Computed values

hexagonal RbC8 (P6/mmm) by LDA (remark: doubtful) => D(E) averaged from about 0.2 eV below to about 0.2 eV above E_F 0.234 states/eV per atom
HfNiGe (I-4m2), under +2% of biaxial strain in the (001) plane (on the ordered crystal's own axes) by GGA-PBEsol => unit cell dimension a 4.171 Å, c 5.703 Å